DFT results

Formula, Space group, System, Method, Result
La₂Sc₂BiSb (lanthanum scandium bismuth antimonide), I4mm, -, r2SCAN, N(E) within ~0.4 eV of EF 1.267 states/eV per atom; shear modulus (VRH average) 32.95 GPa; VRH Young's modulus 84.18 GPa; C11 97.41 GPa; C12 47.83 GPa; C13 39.63 GPa
Sc₄SbTe₃, I4/mmm, -, PBEsol, N(E) within ~0.4 eV of EF 0.637 states/eV per atom
Mg₃Ga₁₃ intermetallic, Amm2, "neutral vacancy on the Ga sublattice (V_Ga) (site 1 of 7), supercell of 32 atoms", MS-B86bl, N(E) within ~0.4 eV of EF 0.381 states/eV per atom
PdNiSn₄ intermetallic, P2₁/c, -, HSE06, N(E) within ~0.4 eV of EF 0.290 states/eV per atom
Ir₃Ge (iridium germanide), I4/mcm, -, HSE06, N(E) within ~0.4 eV of EF 0.414 states/eV per atom
Y₅AgZn₂ intermetallic, Fmmm, -, r2SCAN, N(E) within ~0.4 eV of EF 1.041 states/eV per atom
ordered Hf₀.₇₅Ti₀.₂₅C, Pmmm, "neutral vacancy on the Hf sublattice (V_Hf) (site 2 of 2), supercell of 32 atoms", PBEsol, N(E) within ~0.4 eV of EF 0.246 states/eV per atom
Cr₂Al₃ intermetallic, P4₁32, -, HSE12s, N(E) within ~0.4 eV of EF 0.511 states/eV per atom